Computed values

r2SCAN predicts that Cu₂MgCe (#194) has a computed VBM–CBM gap of 0.00 eV.
r2SCAN+rVV10 gives Sr2AgSb2 (C2/m) a computed VBM–CBM gap of 0.00 eV.
HSE06 predicts that SnUIn₂Cl₈ (#2) has a computed VBM–CBM gap of 2.37 eV.
HSE06 predicts that Tl₂Ca₄O₉C (#44) has a computed VBM–CBM gap of 2.52 eV.
HSE06 gives In₂MgPo₄ (#121) a computed VBM–CBM gap of 0.50 eV.
HSE06 gives FeAgKCl₅ (#15) a computed VBM–CBM gap of 1.81 eV.
r2SCAN+rVV10 gives VYSeS₃ (#2) a computed VBM–CBM gap of 1.16 eV.
HSE06 gives Mn₅O₈ (#166) a computed VBM–CBM gap of 1.12 eV.
HSE06 predicts that NpU₃Tl₂O₁₂ (#166) has a computed VBM–CBM gap of 2.71 eV.
HSE06 predicts that Cr₆YS₈ (#148) has a computed VBM–CBM gap of 0.19 eV.
HSE06 predicts that YFrPo₂ (#194) has a computed VBM–CBM gap of 1.72 eV.
HSE06 predicts that Ac₂SeSF₂ (#164) has a computed VBM–CBM gap of 3.16 eV.